First-principles data

| formula | symmetry | system | method | remark | result |
|---|---|---|---|---|---|
| cubic Li3BaNb4O12 | Im-3 | gold replacing lithium, 1 in 6 | r²SCAN+rVV10+SOC | - | average DOS within approximately ±0.4 eV of the Fermi level 0.145 states/eV per atom |
| rhombohedral MgAg3In3 | R-3 | - | DFT-PBEsol | - | average DOS within approximately ±0.4 eV of the Fermi level 0.262 states/eV per atom; G_Hill 30.29 GPa; VRH Young's modulus 78.71 GPa; stiffness matrix element C11 87.35 GPa; stiffness matrix element C12 46.05 GPa; stiffness matrix element C13 40.77 GPa |
| TaNbGe4 | C2/m | neutral Ge vacancy (next to 5 Ge, 3 Nb and 2 Ta), 48-atom cell | DFT-r2SCAN | - | average DOS within approximately ±0.4 eV of the Fermi level 0.364 states/eV per atom |
| tetragonal CoNi3Al2 | P4mm | silicon replacing aluminum (next to 4 Co and 4 Ni), 1 in 8 | DFT-PBEsol | doubtful | average DOS within approximately ±0.4 eV of the Fermi level 1.060 states/eV per atom; net spin magnetisation per cell 0.007 μB; largest local spin magnetic moment μ_spin 0.002 μB |
| Sc3Sb2Te | P63/mmc | P substituting for Te, 1 in 6 | mBEEF | - | average DOS within approximately ±0.4 eV of the Fermi level 0.386 states/eV per atom |
| monoclinic Y6RhZn5 | C2/m | gallium replacing zinc (next to 8 Y and 6 Zn), 1 in 15 | HSEsol | - | average DOS within approximately ±0.4 eV of the Fermi level 0.513 states/eV per atom |
| Zr2NiCu3Si4 | P-4m2 | Ag substituting for Cu (site 1 of 3), 1 in 12 | r²SCAN+SOC | - | average DOS within approximately ±0.4 eV of the Fermi level 0.240 states/eV per atom |
| monoclinic Ti6O | C2/m | bismuth replacing titanium, 1 in 24 | vdW-DF2 | - | average DOS within approximately ±0.4 eV of the Fermi level 1.046 states/eV per atom |
| orthorhombic La2Pd2Si3Ge | Amm2 | - | DFT-HSE06 | - | average DOS within approximately ±0.4 eV of the Fermi level 0.317 states/eV per atom; energy of mixing ΔE_mix (reference states: LaPdGe2 and LaPdSi2, both in space group Cmcm) -10.62 meV atom⁻¹ |
| tetragonal ScZr2Fe | P4mm | - | HISS | - | average DOS within approximately ±0.4 eV of the Fermi level 0.550 states/eV per atom |
| La2PtPd5 | Pbam | - | DFT-HSE06 | - | average DOS within approximately ±0.4 eV of the Fermi level 0.212 states/eV per atom |
| cubic Nb3Mo5 | Im-3m | neutral niobium vacancy defect, 32-atom cell | DFT-PBEsol | - | average DOS within approximately ±0.4 eV of the Fermi level 0.690 states/eV per atom |
| D03 Fe3Ga | Fm-3m | gold replacing iron (next to 4 Fe and 4 Ga), 1 in 24 | DFT-r2SCAN | - | average DOS within approximately ±0.4 eV of the Fermi level 0.667 states/eV per atom; electron spin polarization in an energy window around E_F -50.34 %; net spin magnetisation per cell 58.77 μB; largest local spin magnetic moment μ_spin 2.833 μB |
| ScCoSn4 | Fmmm | neutral Sc-on-Sn antisite (site 2 of 2), 24-atom cell | vdW-DF2 | - | average DOS within approximately ±0.4 eV of the Fermi level 0.579 states/eV per atom |
| La3Cu4P4 | Immm | - | DFT (LDA) | - | average DOS within approximately ±0.4 eV of the Fermi level 0.372 states/eV per atom |
| tetragonal CoNi2Ga3 | P4/mmm | platinum replacing cobalt, 1 in 4 | MS-PBEl | - | average DOS within approximately ±0.4 eV of the Fermi level 0.396 states/eV per atom; electron spin polarization in an energy window around E_F -7.36 %; net spin magnetisation per cell 3.906 μB; largest local spin magnetic moment μ_spin 1.214 μB |
| alpha-ditantalum carbide | - | - | DFT-HSE06 | - | average DOS within approximately ±0.4 eV of the Fermi level 0.202 states/eV per atom |
| orthorhombic Ta4CrMn | Amm2 | - | DFT-PBEsol | - | average DOS within approximately ±0.4 eV of the Fermi level 0.888 states/eV per atom; energy of mixing ΔE_mix (reference states: Cr5Mn and Ta5Mn, both in space group Cmmm) -15.53 meV atom⁻¹ |
| orthorhombic Hf4Ir3Cu | Pmm2 | manganese replacing copper, 1 in 4 | DFT-PBEsol | - | average DOS within approximately ±0.4 eV of the Fermi level 0.659 states/eV per atom |
| tetragonal MnGaGe | P4/nmm | indium replacing germanium, 1 in 8 | DFT-r2SCAN | - | average DOS within approximately ±0.4 eV of the Fermi level 0.438 states/eV per atom; electron spin polarization in an energy window around E_F -25.83 %; largest local spin magnetic moment μ_spin 3.505 μB |
| tetragonal CaIn2Ga2 | I4/mmm | neutral interstitial calcium, 25-atom cell | DFT (LDA) | - | average DOS within approximately ±0.4 eV of the Fermi level 0.406 states/eV per atom |
| cubic CaPtPdIn | F-43m | - | OFR2 | - | average DOS within approximately ±0.4 eV of the Fermi level 0.453 states/eV per atom |
| hexagonal CaZn | P63/mmc | lithium replacing zinc (site 2 of 2), 1 in 16 | optPBE-vdW | - | average DOS within approximately ±0.4 eV of the Fermi level 0.786 states/eV per atom |
| orthorhombic MoVSe4 | Pmma | neutral molybdenum vacancy defect, 24-atom cell | TM | - | average DOS within approximately ±0.4 eV of the Fermi level 0.498 states/eV per atom; electron spin polarization in an energy window around E_F -7.67 %; net spin magnetisation per cell 1.324 μB; largest local spin magnetic moment μ_spin 0.631 μB |
| Ti4Fe5Al | P4/mmm | - | DFT-r2SCAN | - | average DOS within approximately ±0.4 eV of the Fermi level 0.479 states/eV per atom |
| β-Mn-type Mo3Al2C | - | niobium replacing molybdenum, 1 in 12 | MGGAC | doubtful: the cells may differ in a second way, such as a distortion that only some of them made, so their differences needn't come from the stated change | average DOS within approximately ±0.4 eV of the Fermi level 0.565 states/eV per atom |
| trigonal Pt2Ni2Cu2Al9 | P-3m1 | - | rev-vdW-DF2 | - | average DOS within approximately ±0.4 eV of the Fermi level 0.216 states/eV per atom |
| 1T-niobium disulphide | - | ruthenium replacing niobium, 1 in 9 | GFN1-xTB (tight binding) | doubtful: it relaxed to a cell whose proportions differ from the given one's by over 8% | average DOS within approximately ±0.4 eV of the Fermi level 0.811 states/eV per atom |
| monoclinic Sr2LaAl2Ge4 | C2/m | - | DFT-PBEsol | - | average DOS within approximately ±0.4 eV of the Fermi level 0.386 states/eV per atom; energy of mixing ΔE_mix (reference states: Sr3Al2Ge4 and La3Al2Ge4, both in space group C2/m) 33.37 meV atom⁻¹ |
| Y2PdAg | Fm-3m | - | r²SCAN+SOC | - | average DOS within approximately ±0.4 eV of the Fermi level 0.642 states/eV per atom |
| tetragonal Ti5Se4 | I4/m | - | optB88-vdW | - | average DOS within approximately ±0.4 eV of the Fermi level 0.753 states/eV per atom |
| orthorhombic IrRh2CoO8 | Cmmm | neutral oxygen vacancy defect (next to 1 Co and 2 Rh), 24-atom cell | DFT (LDA) | - | average DOS within approximately ±0.4 eV of the Fermi level 0.621 states/eV per atom |